With HSE06, we obtain for NbMoCN in P-6m2, No. 187 a mean density of states in a window of roughly ±0.4 eV centred on EF of 0.277 states/eV per atom.
With rev-vdW-DF2, we obtain for Si substituting for Al in Pt3Al in Pm-3m (1 in 8) a mean density of states in a window of roughly ±0.4 eV centred on EF of 0.542 states/eV per atom.
Calculations on Si(Ga) in Ba2GaSn6 in Fm-3m, No. 225 (1 in 4) with SCAN+rVV10 yield a mean density of states in a window of roughly ±0.4 eV centred on EF of 0.496 states/eV per atom.
With r²SCAN, we obtain for Cr(Mo) (site 1 of 2) in ZrV3Mo2N6 in P3m1, No. 156 (25% Cr) a mean density of states in a window of roughly ±0.4 eV centred on EF of 0.540 states/eV per atom.
Calculations on v(Ag)^{0} (next to 11 Ag and 1 Sc) in ScAg8 in I4/mmm, No. 139 (27-atom cell) with OFR2 yield a mean density of states in a window of roughly ±0.4 eV centred on EF of 0.477 states/eV per atom.
With rev-vdW-DF2, we obtain for Si(Ga) (11-fold site) in TiIrGa5 in P4/mmm, No. 123 (10% Si) a mean density of states in a window of roughly ±0.4 eV centred on EF of 0.452 states/eV per atom.
With HISS, we obtain for In6Se3S5 in R3m, No. 160 a mean density of states in a window of roughly ±0.4 eV centred on EF of 0.286 states/eV per atom.
Calculations on v(Zr)^{0} (site 3 of 3) in HfZr3P4 in P3m1, No. 156 (32-atom cell) with HSE06 yield a mean density of states in a window of roughly ±0.4 eV centred on EF of 0.296 states/eV per atom.
With PBEsol, we obtain for v(Zr)^{0} (site 1 of 4) in Hf3Zr4CN6 in P1, No. 1 (28-atom cell) a mean density of states in a window of roughly ±0.4 eV centred on EF of 0.254 states/eV per atom.
Calculations on Ag(i)^{0} in Ag5Cu2 in I4/mmm, No. 139 (35-atom cell) with vdW-DF-cx yield a mean density of states in a window of roughly ±0.4 eV centred on EF of 0.268 states/eV per atom.
Calculations on PdNiSb in F-43m with PBEsol yield a mean density of states in a window of roughly ±0.4 eV centred on EF of 0.656 states/eV per atom.
With rev-vdW-DF2, we obtain for Zr2TaSe4STe in Cm a mean density of states in a window of roughly ±0.4 eV centred on EF of 0.402 states/eV per atom.
Calculations on Ca2Fe2P2CN in Imma with rev-vdW-DF2 yield a mean density of states in a window of roughly ±0.4 eV centred on EF of 0.505 states/eV per atom, a spin polarisation near the Fermi level of -30.33 % and a highest spin moment of any atom of 1.219 Bohr magnetons.
With r²SCAN, we obtain for Ir2ZnGa in Cmmm, No. 65 a mean density of states in a window of roughly ±0.4 eV centred on EF of 0.241 states/eV per atom, a Hill-averaged shear modulus GH of 106.8 GPa, a polycrystalline Young's modulus (Hill) of 279.3 GPa, a Poisson's ratio νH in the Hill approximation of 0.307, an aggregate compressional wave velocity VP of 4.923 km/s and an aggregate shear-wave velocity VS of 2.599 km/s.
With PBEsol, we obtain for Au2Cu2SnBi in I4mm, No. 107 a mean density of states in a window of roughly ±0.4 eV centred on EF of 0.342 states/eV per atom.
Calculations on Co(Fe) in iron disilicide in P4/mmm, No. 123 (25% Co) with r²SCAN yield a mean density of states in a window of roughly ±0.4 eV centred on EF of 0.278 states/eV per atom, a spin polarisation near the Fermi level of 44.00 %, a total magnetic moment per cell of 1.711 Bohr magnetons and a highest spin moment of any atom of 0.883 Bohr magnetons.